{"compound": "ZnInAl3", "space_group": "P-1", "method": "LDA", "remark": "doubtful: it includes the strain energy of another functional's geometry", "energy of mixing from Zn2Al3 and In2Al3 in the C2/m structure [meV/atom]": 39.36}